Formula	Symmetry	System	Functional	Result
cubic TaW3	Pm-3n	-	r2SCAN	density of states within about 0.2 eV of the Fermi level 0.664 states/eV per atom
AlB2-type zirconium boride	P6/mmm	+2.4% uniaxial strain along [11-20]	PBE	density of states within about 0.2 eV of the Fermi level 0.109 states/eV per atom; energy relative to the unstrained cell 9.069 meV/atom; uniaxial stress, positive in tension 11.74 GPa
orthorhombic SnSi2CGe2	Imm2	-	optB86b-vdW	density of states within about 0.2 eV of the Fermi level 0.234 states/eV per atom
NiCuAl2	P4/mmm	-4.5% biaxial strain in the (110) plane	PBE+D2	density of states within about 0.2 eV of the Fermi level 0.245 states/eV per atom; mean Fermi velocity 8.725 10⁵ m/s